Calculated properties

NbPtS2Se2 (Cm) was studied in r2SCAN+D3(BJ), where its density of states within about 0.4 eV of the Fermi level equals 0.477 states/eV per atom.

Within r2SCAN+SOC, neutral antisite Sr on the La sublattice (Sr_La) in SrLaTi2O6 (Pmn2_1) (40-atom cell) is found to have a density of states within about 0.4 eV of the Fermi level of 0.248 states/eV per atom.

Sc6In2O (Fm-3m) was studied in WC, where its density of states within about 0.4 eV of the Fermi level equals 1.047 states/eV per atom.

Within r2SCAN, a neutral Hf vacancy (site 2 of 4) in Hf4TaNb3N8 (Pm) (32-atom cell) is found to have a density of states within about 0.4 eV of the Fermi level of 0.330 states/eV per atom.

Ti4CdAg (Pmmn) was studied in LDA, where its density of states within about 0.4 eV of the Fermi level equals 0.874 states/eV per atom.

Within r2SCAN, the neutral Ge vacancy (V_Ge) in Zr3CuAl3Ge2 (P-62m) (27-atom cell) is found to have a density of states within about 0.4 eV of the Fermi level of 0.498 states/eV per atom.

Neutral antisite Ca on the Sn sublattice (Ca_Sn) in CaZnSn (F-43m) (24-atom cell) was studied in mTASK, where its density of states within about 0.4 eV of the Fermi level equals 0.248 states/eV per atom.

A substitutional Cd impurity at the Al site (Cd_Al) in Rh6Al2B (Fm-3m) (1 in 8) was studied in r2SCAN, where its density of states within about 0.4 eV of the Fermi level equals 0.718 states/eV per atom.

Within PBEsol, a substitutional Nb impurity at the Pd site (Nb_Pd) in A15 V3Pd (Pm-3n) (1 in 8) is found to have a density of states within about 0.4 eV of the Fermi level of 1.239 states/eV per atom.

Ta2Ni3 (P4/nmm) was studied in BEEF-vdW, where its density of states within about 0.4 eV of the Fermi level equals 0.530 states/eV per atom.

Ag substituting for Pd (site 3 of 3) in FePd3 (C2/m) (1 in 24) was studied in PBEsol (remark: doubtful: it relaxed to a cell whose proportions differ from the given one's by over 8%), where its density of states within about 0.4 eV of the Fermi level equals 0.871 states/eV per atom, its spin polarisation near the Fermi level equals -41.21 %, its net spin moment of the cell equals 32.94 μB and its largest spin moment on one atom equals 3.301 μB.

Within r2SCAN, a substitutional Cu impurity at the Ni site (Cu_Ni) (site 2 of 4) in Pt3PdNi4 (P4mm) (25% Cu) is found to have a density of states within about 0.4 eV of the Fermi level of 0.923 states/eV per atom, a spin polarisation near the Fermi level of -49.53 %, a net spin moment of the cell of 3.637 μB and a largest spin moment on one atom of 1.010 μB.

Within r2SCAN+rVV10, neutral antisite Se on the S sublattice (Se_S) (site 3 of 3) in ordered HfS0.6SeTe0.4 (P3m1) (45-atom cell) is found to have a density of states within about 0.4 eV of the Fermi level of 0.196 states/eV per atom.

The neutral Sr vacancy (V_Sr) (next to 12 Al, 3 Ca and 1 Sr) in ordered Sr0.75Ca0.25Al2 (Cm) (36-atom cell) was studied in LDA, where its density of states within about 0.4 eV of the Fermi level equals 0.516 states/eV per atom.

Hg substituting for Ag (next to 10 Ag and 2 Al) in Ag2Al (P2/m) (1 in 16) was studied in r2SCAN, where its density of states within about 0.4 eV of the Fermi level equals 0.241 states/eV per atom.

A substitutional Cd impurity at the In site (Cd_In) (6-fold site) in SrIn5 (F-43m) (1 in 20) was studied in MS0 (remark: doubtful), where its density of states within about 0.4 eV of the Fermi level equals 0.465 states/eV per atom.

Within rMS-RPBEl, ordered Hf1.5Ti4.5Ga2N (Fmmm) is found to have a density of states within about 0.4 eV of the Fermi level of 0.977 states/eV per atom.

Zr substituting for Ta in TaWMo4Al2 (R-3m) (1 in 4) was studied in r2SCAN, where its density of states within about 0.4 eV of the Fermi level equals 0.925 states/eV per atom.

Within r2SCAN+SOC, the neutral Mo vacancy (V_Mo) (next to 8 Mo) in TaMo2 (P-3m1) (36-atom cell) is found to have a density of states within about 0.4 eV of the Fermi level of 0.625 states/eV per atom.

BaPd3Ge (Imma) was studied in r2SCAN, where its density of states within about 0.4 eV of the Fermi level equals 0.398 states/eV per atom.

Neutral antisite Ta on the Nb sublattice (Ta_Nb) (site 2 of 2) in Ta4Nb2TiC7 (Cm) (42-atom cell) was studied in LDA (remark: doubtful), where its density of states within about 0.4 eV of the Fermi level equals 0.344 states/eV per atom.

A substitutional Al impurity at the Pt site (Al_Pt) (next to 1 Au, 10 Pt and 1 Sn) in Pt4AuSn (P2_1/m) (1 in 16) was studied in HSE12, where its density of states within about 0.4 eV of the Fermi level equals 0.279 states/eV per atom.

A substitutional P impurity at the O site (P_O) (site 2 of 3) in Ru2O5 (C2/c) (1 in 20) was studied in PBEsol, where its density of states within about 0.4 eV of the Fermi level equals 0.636 states/eV per atom.

Sr6Ag6Zn15Ga (P1) was studied in OFR2, where its density of states within about 0.4 eV of the Fermi level equals 0.455 states/eV per atom.

Neutral antisite Pt on the Pd sublattice (Pt_Pd) in MgTiPtPd (F-43m) (32-atom cell) was studied in HSE06, where its density of states within about 0.4 eV of the Fermi level equals 0.545 states/eV per atom.

Within BLYP, a substitutional Nb impurity at the Mo site (Nb_Mo) in IrMoO5 (Amm2) (1 in 4) (remark: doubtful: the average over energy may be far from the value at the Fermi level itself, and can even change the other way) is found to have a density of states within about 0.4 eV of the Fermi level of 0.276 states/eV per atom.

Within PBEsol, neutral interstitial Co (Co_i) in CoCu3In6 (P3m1) (30-atom cell) is found to have a density of states within about 0.4 eV of the Fermi level of 0.389 states/eV per atom, a spin polarisation near the Fermi level of -3.45 %, a net spin moment of the cell of 0.265 μB and a largest spin moment on one atom of 0.220 μB.

Within HSE06, the neutral Sn vacancy (V_Sn) (site 2 of 6) in ordered Sn0.6Ge0.4 (Cm) (30-atom cell) is found to have a density of states within about 0.4 eV of the Fermi level of 0.229 states/eV per atom.

A substitutional Rb impurity at the Ba site (Rb_Ba) in BaPdAlSi2 (I-4m2) (1 in 5) was studied in PBEsol, where its density of states within about 0.4 eV of the Fermi level equals 0.297 states/eV per atom.

Y4CTe2 (P-1) was studied in HSE12s, where its density of states within about 0.4 eV of the Fermi level equals 0.514 states/eV per atom.

Within PBEsol, a neutral In vacancy in Zr3InC (Pm-3m) (40-atom cell) is found to have a density of states within about 0.4 eV of the Fermi level of 0.616 states/eV per atom.

The neutral Zn vacancy (V_Zn) in TaFe4Zn (F-43m) (24-atom cell) was studied in OFR2, where its density of states within about 0.4 eV of the Fermi level equals 0.698 states/eV per atom, its spin polarisation near the Fermi level equals 0.00 %, its net spin moment of the cell equals 24.94 μB and its largest spin moment on one atom equals 1.863 μB.